Calculated properties

PbGe5C2 (P3m1) was studied in SCAN, where its volume equals 18 Å³/atom.
Within r2SCAN, CuAu-I ordered In0.5Ga0.5As (P-4m2) is found to have a volume of 26 Å³/atom.